Simulation summary

Holes in Ba2Sn in Pnma was studied in r2SCAN with spin–orbit coupling (remark: The undoped crystal's own electrons and holes change the coefficient by 10 μV/K or more up to 10¹⁹ per cm³ at 600 K and up to 10²⁰ at 900 K, and the second set's often at heavier doping and lower temperature too. Those values, of which some even have their sign reversed, hang on the gap, and on giving electrons and holes the same relaxation time. r2SCAN usually makes a gap too narrow. HSE06 gives these bands a gap of 0.38 eV), where its Seebeck coefficient at 600 K and a carrier concentration of 1e+18 cm⁻³ equals 30 uV/K, its Seebeck coefficient at 600 K and a carrier concentration of 1e+19 cm⁻³ equals 263 uV/K, its Seebeck coefficient at 600 K and a carrier concentration of 1e+20 cm⁻³ equals 155 uV/K and its Seebeck coefficient at 600 K and a carrier concentration of 1e+21 cm⁻³ equals 78 uV/K.
Within r2SCAN, hexagonal barium aluminum oxide in P6_3 is found to have a vibrational Helmholtz free energy at 50 K of 77 meV atom⁻¹, a vibrational Helmholtz free energy at 100 K of 75 meV atom⁻¹, a vibrational Helmholtz free energy at 200 K of 64 meV atom⁻¹, a vibrational Helmholtz free energy at 298 K of 47 meV atom⁻¹, a vibrational Helmholtz free energy at 600 K of -39 meV atom⁻¹ and a vibrational Helmholtz free energy at 1000 K of -206 meV atom⁻¹.
Within r2SCAN with spin–orbit coupling, valence-band holes in BaBi4O6Br2 in I4/mmm (remark: The undoped crystal's own electrons and holes change the coefficient by 10 μV/K or more up to 10²¹ per cm³ at 300 K, up to 10²¹ at 600 K and up to 10²¹ at 900 K, and the second set's often at heavier doping and lower temperature too. Those values, of which some even have their sign reversed, hang on the overlap, and on giving electrons and holes the same relaxation time. r2SCAN can close a real gap. HSE06 gives these bands a gap of 0.05 eV) is found to have a Seebeck coefficient at 600 K and a carrier concentration of 1e+18 cm⁻³ of -9 uV/K, a Seebeck coefficient at 600 K and a carrier concentration of 1e+19 cm⁻³ of -9 uV/K, a Seebeck coefficient at 600 K and a carrier concentration of 1e+20 cm⁻³ of -6 uV/K and a Seebeck coefficient at 600 K and a carrier concentration of 1e+21 cm⁻³ of 12 uV/K.
Mobile electrons in Li7Sn2 in Cmmm was studied in HSE06 with spin–orbit coupling, where its (PF/τ)_max (300 K) equals 0.78 ×10¹⁰ W/(m K² s), its (PF/τ)_max (600 K) equals 1.7 ×10¹⁰ W/(m K² s) and its (PF/τ)_max (900 K) equals 1.9 ×10¹⁰ W/(m K² s).
CaAl2C2 in P-3m1 was studied in r2SCAN, where its nearest-neighbour bond length d(Al–C) equals 2.05 Å and its nearest-neighbour bond length d(Ca–C) equals 2.69 Å.
Valence-band holes in BaGa2Se2S2 in Cccm was studied in HSE06 with spin–orbit coupling, where its (PF/τ)_max (300 K) equals 7.0 ×10¹⁰ W/(m K² s), its (PF/τ)_max (600 K) equals 16 ×10¹⁰ W/(m K² s) and its (PF/τ)_max (900 K) equals 25 ×10¹⁰ W/(m K² s).
Within r2SCAN, MnTa4S8 in P6_3/mmc is found to have a single-axis rms displacement u_rms (Mn, 0 K) of 0.047 Å, a single-axis rms displacement u_rms (Ta, 0 K) of 0.029 Å and a single-axis rms displacement u_rms (S, 0 K) of 0.045 Å.
Within r2SCAN, zinc orthosilicate phase IV is found to have an energy above hull (E_hull) of 45 meV atom⁻¹, a cohesive energy per atom of 4.93 eV/atom and a D_calc of 4.59 g/cc. Experiment gives Zn2SiO4 (willemite, R-3) a density of 4 g/cm³.
BaAl2Se2S2 in Cccm was studied in r2SCAN+rVV10 and r2SCAN, where its conduction-band Fröhlich electron–phonon coupling constant equals 1.90, its electron-polaron binding energy E_b equals 55 meV, its effective mass of the electron polaron equals 0.97 mₑ, its hole Fröhlich coupling constant equals 2.64, its E_bind of the hole polaron equals 77 meV and its mean LO phonon frequency ω_LO equals 28 meV.
Within r2SCAN, ScAlN2 in Pmc2_1 is found to have a large-polaron binding energy for holes of 131 meV and a large-polaron binding energy for electrons of 169 meV.
Within r2SCAN with spin–orbit coupling, electrons in ZrRhBi in F-43m (remark: The undoped crystal's own electrons and holes change the coefficient by 10 μV/K or more up to 10¹⁸ per cm³ at 900 K, and the second set's often at heavier doping and lower temperature too. Those values hang on the gap, and on giving electrons and holes the same relaxation time. HSE06 gives these bands a gap of 1.25 eV) is found to have a Seebeck coefficient at 600 K and a carrier concentration of 1e+18 cm⁻³ of -760 uV/K, a Seebeck coefficient at 600 K and a carrier concentration of 1e+19 cm⁻³ of -562 uV/K, a Seebeck coefficient at 600 K and a carrier concentration of 1e+20 cm⁻³ of -365 uV/K and a Seebeck coefficient at 600 K and a carrier concentration of 1e+21 cm⁻³ of -173 uV/K.
Mobile electrons in BaPd(IO3)4 in P1 was studied in HSE06 with spin–orbit coupling, where its Seebeck coefficient at 900 K and a carrier concentration of 1e+18 cm⁻³ equals -750 uV/K, its Seebeck coefficient at 900 K and a carrier concentration of 1e+19 cm⁻³ equals -552 uV/K, its Seebeck coefficient at 900 K and a carrier concentration of 1e+20 cm⁻³ equals -353 uV/K and its Seebeck coefficient at 900 K and a carrier concentration of 1e+21 cm⁻³ equals -147 uV/K.
CsTiBr3 in C2/m was studied in r2SCAN+U+rVV10 and HSE06, where its vibrational frequency with the highest IR intensity equals 199 cm⁻¹, its infrared intensity I_IR of the strongest IR-active phonon equals 136 km/mol, its total IR intensity equals 391 km/mol and its highest LO frequency of the IR-active modes equals 257 cm⁻¹.
Mobile electrons in ZrGe2F8 in C2/m was studied in r2SCAN with spin–orbit coupling, where its Seebeck coefficient at 900 K and a carrier concentration of 1e+18 cm⁻³ equals -812 uV/K, its Seebeck coefficient at 900 K and a carrier concentration of 1e+19 cm⁻³ equals -614 uV/K, its Seebeck coefficient at 900 K and a carrier concentration of 1e+20 cm⁻³ equals -415 uV/K and its Seebeck coefficient at 900 K and a carrier concentration of 1e+21 cm⁻³ equals -217 uV/K.
monoclinic β-molybdic anhydride (at 300 kelvin) was studied in r2SCAN, where its a-axis κ_ph within one 100 nm crystallite equals 3.7 W/(m K), its single-grain lattice thermal conductivity κ_l (b axis, 100 nm grain) equals 3.5 W/(m K) and its phonon thermal conductivity in the c direction inside one 100 nm grain equals 6.7 W/(m K).
Sr2CaAs2 in Ibam was studied in r2SCAN+rVV10, where its square root of the a-axis mean-square displacement of As at 298 K equals 0.109 Å, its rms displacement u_rms of As along [010] at T = 298 K equals 0.102 Å and its root mean square atomic displacement (As, ∥ c, 298 K) equals 0.119 Å.
Within r2SCAN+rVV10, Sr2ZnBiN in P2_1/m is found to have a single-axis rms displacement u_rms (Sr, 0 K) of 0.044 Å, a single-axis rms displacement u_rms (Zn, 0 K) of 0.046 Å, a single-axis rms displacement u_rms (Bi, 0 K) of 0.035 Å and a single-axis rms displacement u_rms (N, 0 K) of 0.066 Å.
Ag2Al2TeSe3 in C2 was studied in r2SCAN+rVV10 and r2SCAN (remark: signs depend on the cell's orientation), where its piezo coefficient d34 equals -8.1 pC/N and its piezo coefficient d36 equals -8.6 pC/N.
Within r2SCAN+U+rVV10, CsTi2Cl7 in P2/c (remark: without LO-TO splitting) is found to have a highest-frequency Γ mode without LO–TO splitting of 383 cm⁻¹.
Within r2SCAN with spin–orbit coupling, valence-band holes in Ag2MgInF7 in Imma (remark: The holes are so heavy that they may hop rather than move in bands, which the calculation assumes) is found to have a Seebeck coefficient at room temperature and a carrier concentration of 1e+18 cm⁻³ of 838 uV/K, a Seebeck coefficient at room temperature and a carrier concentration of 1e+19 cm⁻³ of 640 uV/K, a Seebeck coefficient at room temperature and a carrier concentration of 1e+20 cm⁻³ of 442 uV/K and a Seebeck coefficient at room temperature and a carrier concentration of 1e+21 cm⁻³ of 243 uV/K.
SrPdTeO6 in P312 was studied in r2SCAN, where its ordinary refractive index equals 2.262 and its refractive index for light polarized along the c axis equals 1.774.
rock-salt SrSe in Fm-3m was studied in r2SCAN+rVV10, where its ω_max equals 206 cm⁻¹, its highest zone-center longitudinal optical phonon frequency equals 206 cm⁻¹, its mean phonon frequency equals 120 cm⁻¹, its Debye temperature from the mean lattice vibrational frequency equals 231 K, its widest phononic band gap equals 0 cm⁻¹ and its E_ZPE equals 22.4 meV atom⁻¹. Experiment gives it a zone-centre LO phonon of 201 cm⁻¹.
Within r2SCAN+rVV10 and HSE06, NaGdSe2 in R-3m is found to have a total (electronic + ionic) dielectric constant of 12.9.
Y3Mg3PdCuZn in P-6 was studied in r2SCAN, where its superconducting energy gap equals 0.069 meV, its London length λ_L equals 64 nm, its SC coherence length (ξ) equals 810 nm, its γ (with electron-phonon mass enhancement) equals 23 mJ/(K² mol of formula units), its N_↑(E_F) + N_↓(E_F) equals 0.76 per eV per atom and its ω_p equals 3.7 eV.
CeSe2S in P21/m was studied in r2SCAN+rVV10 (remark: without LO-TO splitting), where its highest-frequency Γ mode without LO–TO splitting equals 300 cm⁻¹.
Within r2SCAN, Mg5ZnN4 in Pmmn (at 300 kelvin) is found to have a median phonon mean free path for heat conduction of 33 nm, a median group velocity of heat-carrying phonons of 4.0 km/s and a τ_median of heat-conducting phonons of 7.3 ps.
ZrSnO4 in I-4m2 was studied in r2SCAN (remark: without LO-TO splitting), where its highest-frequency Γ mode without LO–TO splitting equals 708 cm⁻¹.
SrNiGe3 in I4mm was studied in r2SCAN, where its temperature coefficient of resistivity at room temperature equals 0.36 % per K, its resistivity ρ at T = 77 K equals 3.3 μΩ·cm, its resistivity of a 8 nm nanowire along the most favorable of the three axes at room temperature equals 33 μΩ·cm, its current-weighted MFP at room temperature equals 8.2 nm, its transport relaxation time τ_tr (Drude model, 300 K) equals 10 fs and its electronic thermal conductivity from the Wiedemann–Franz law at room temperature equals 36 W/(m K).
CaWO4 (calcium wolframate) in P2/c was studied in HSE06, where its electronic dielectric constant equals 3.72, its refractive index equals 1.93, its birefringence equals 0.072, its normal-incidence reflectance below the band gap equals 0.101 and its α_e equals 8.66 Å³ per formula unit. In the lab, CaWO4 (scheelite, I41/a) shows an electronic permittivity of 3.65 (in the basal plane), a refractive index of 1.918 (at 589 nm) and a size of the birefringence of 0.016 (single crystal, at 589 nm).
GePN3 in P2_1 was studied in r2SCAN, where its electronic dielectric constant equals 4.36, its ε_ion equals 4.22, its refractive index equals 2.09, its birefringence equals 0.144, its normal-incidence reflectance below the band gap equals 0.124 and its α_e equals 7.53 Å³ per formula unit.
C4H6FN3Zn in I-42d was studied in r2SCAN+rVV10 and r2SCAN, where its vibrational frequency with the highest IR intensity equals 1427 cm⁻¹, its infrared intensity I_IR of the strongest IR-active phonon equals 235 km/mol, its total IR intensity equals 1500 km/mol and its highest LO frequency of the IR-active modes equals 3146 cm⁻¹.
Within r2SCAN with spin–orbit coupling, YCuSnS3 in P2_1/m is found to have an undoped electrical conductivity over relaxation time along the best-conducting direction at 900 K of 0.0012 ×10¹⁸ per Ω m s, an intrinsic conductivity per relaxation time σ/τ at 900 K along the second most conductive axis of 0.00074 ×10¹⁸ per Ω m s and an undoped σ/τ along the least conducting axis at 900 K of 0.00029 ×10¹⁸ per Ω m s.